Computed values

We ran r²SCAN on the (110) face of intermetallic Co2Pt3 (I4/mmm, no. 139) (d_slab = 5.7 Å) and found that its magnetic moment per atom is 1.12 Bohr magnetons per atom.
When W substituting for Ni in 2H-BaNiO3 (P63/mmc) (1 in 6) is calculated with LDA+U, the calculated largest energy gap near the Fermi level is 1.099 eV and the calculated HOMO-LUMO energy gap ΔE_HL is 1.099 eV.
We ran PBEsol on Si replacing Ga in Ta10Ga6C (tantalum gallium carbide) (P-31m, no. 162) (substituted fraction x = 1/12) and found that its average DOS within approximately ±0.4 eV of the Fermi level is 0.430 states/eV per atom.
When a neutral O interstitial defect in TaCr3Al2C2 (tantalum chromium aluminum carbide) (P3m1, no. 156) (relative to the pure elements, supercell of 32 atoms) is calculated with r²SCAN, the defect formation energy is -2.28 eV.